Within r²SCAN+U shifted to the HSE06 gap, orthorhombic Sr5MnFe4O10 (Fmmm, no. 69) is found to have a refractive index at 589 nm (along a) of 2.10, a refractive index at 589 nm (along b) of 2.35 and a refractive index at 589 nm (along c) of 2.24. Within DFT-HSE06, monoclinic SeS2 (C2, no. 5) is found to have a calculated band gap of 2.19 eV. trigonal Ti3MnC2As2 (P3m1, no. 156) was studied in DFT-r2SCAN, where its log moment slope with log volume equals 1.86 and its hydrostatic bulk modulus equals 168 GPa. Within r²SCAN+U, Cr4WF12 (I4/mmm) is found to have a hole mass (in the ab plane) of 1.4 m_e. Within r²SCAN+rVV10, rhombohedral NaOsCl6 (R-3, no. 148) is found to have a nearest neighbours (Os–Cl) of 2.31 Å and a nearest neighbours (Na–Cl) of 2.80 Å. C10H10MnN4O10 (P21/c) was studied in r²SCAN+rVV10 shifted to the HSE06 gap, where its onset of direct absorption at 1 per μm equals 4.90 eV, its calculated onset above band gap equals 1.51 eV, its onset of direct absorption at 10 per μm equals 5.51 eV, its direct absorption at 589 nm equals 0.00 per μm and its efficiency of an ideal solar cell 0.5 μm thick by direct absorption equals 0.7 %. monoclinic Sc4MgZr (C2/m, no. 12) was studied in DFT-r2SCAN, where its largest spin moment within a sphere equals 0.53 μB. trigonal CsNaPtH6 (P312, no. 149) was studied in DFT-r2SCAN, where its calculated least direct gap equals 4.70 eV and its calculated band gap with spin-orbit coupling equals 4.26 eV.